First-principles data

Ag2Ga2Te3Se (space group No. 42) / DFT-HSE06 (remark: doubtful: it includes the strain energy of another functional's geometry) / ΔE_mix vs. P-4m2 AgGaTe2 and P-4m2 AgGaSe2 8.936 meV/atom